DFT results

We ran HSE06 on tin-site calcium in rutile SnO2 (charge +1, spin 3/2, about Cs symmetry, nucleus: Sn with 6 O at 1.98 to 2.13 Å, 2.13 Å from the atom with the most spin) (remark: the ground state is unsure; the isotropic part lacks core polarization) and found that its principal ¹¹⁹Sn hyperfine value (smallest in size) is 38.5 MHz, its principal ¹¹⁹Sn hyperfine value (middle in size) is 40.2 MHz and its principal ¹¹⁹Sn hyperfine value (largest in size) is 43.5 MHz.